DFT results

* BaZrO3 [R-3c], Ba vacancy: r2SCAN with HSE06 band edges zero phonon line (electron capture at charge -1) 4.06 eV, relaxation energy (electron capture at charge -1) 1.00 eV, mean phonon energy (electron capture at charge -1) 52 meV, lower bound on the Huang Rhys factor (electron capture at charge -1) 19.0, classical barrier to nonradiative capture (electron capture at charge -1) 2.35 eV, emission peak if radiative (electron capture at charge -1) 3.06 eV
* KSb [P21/c], Ge incorporated on the Sb sublattice, site 4e at 0.32 0.6 0.29: r2SCAN+rVV10 with HSE06 band edges unpaired electrons (charge +1) 0.00, unpaired electrons (charge 0) 1, unpaired electrons (charge -1) 0.00
* Ba2DyCu3O7 [Pmmm], (010) surface, ending in Cu3O4 over Ba2DyO3: r²SCAN work function 6.2 eV
* CaFe2O4-type SrIn2O4, native O interstitial: r2SCAN with HSE06 band edges emission width at 300 K (electron capture at charge +1) 0.59 eV
* Ca3Al2As4 [C2/c], (110)-oriented surface, Ca termination above As, from the bulk band edges: HSE06 ionization potential 3.6 eV
* Ca3SbBO3 [P63/mmc], Be incorporated on the B sublattice, in the growth that favours it most: r2SCAN with HSE06 band edges (remark: further charges may be stable) formation energy with Fermi level in mid gap 0.46 eV
* Ag2SiO3 [P212121], (010)-oriented surface, Ag termination above O and AgSi: r²SCAN outer atoms move out from slab middle (Ag) -0.47 Å
* HgCd3Se4 [P-43m], La incorporated on the Hg sublattice, in the growth that favours it most: r2SCAN+rVV10 with HSE06 band edges (remark: further charges may be stable) formation energy with Fermi level in mid gap 1.05 eV